Simulation summary

Task: estimate the r2SCAN+rVV10 result for the etch step (*O)3Si(NH2) + HF(g) + H2O(g) → (*O)3SiF + H2O(g) + NH3(g) (HF replacing NH2, with H2O as the proton's relay) on (101)-oriented α-cristobalite SiO2 with 4.9 single surface silanol groups per square nanometer (1.63 nm² cell).
Answer: energy of the highest occupied state of the initial slab, referenced to vacuum -7.45 eV, pre-reaction lowest unoccupied energy level of the slab with respect to vacuum -1.41 eV, top of the slab's occupied states relative to vacuum at the end of the step, with any evolved gas removed -8.20 eV and lowest unoccupied eigenvalue of the reacted slab, referenced to the vacuum level, with no gas-phase products present -1.60 eV